Calculated properties

1. (101) Ti4CoSn surface (P4/mcc), 6.0 Å thick: PBEsol DOS within ~0.2 eV of EF 1.577 states/eV per atom
2. (11-20) ScCu4P2 surface (R-3m), 3.9 Å thick: LDA DOS within ~0.2 eV of EF 0.494 states/eV per atom
3. LaTi2Rh2 (I4/mmm): r2SCAN+D3(BJ)-ATM+SOC DOS within ~0.2 eV of EF 0.901 states/eV per atom
4. Au2AgSn4 (R-3m), (10-11) surface, 3.9 Å film: PBEsol DOS within ~0.2 eV of EF 0.541 states/eV per atom